Calculated properties

PBEsol+SOC run on TaCaO₂ (C2/m), using the CaVO₂ cell parameters finished: DOS within ~0.4 eV of EF = 0.359 states/eV per atom
HSE06 hybrid DFT run on VPt2Se5Te (P3m1) (remark: doubtful: it includes the strain energy of another functional's geometry) finished: E_form = -0.54 eV per atom